Compound; System; Method; Remark; Frequency of resonant phonon scattering [THz]
cubic diamond (C); W_i center, charge state q = 0; HSE06 (partly with r2SCAN force constants) + T-matrix; "not checked against measurements; from a small supercell, whose images affect the defect strongly"; 5.3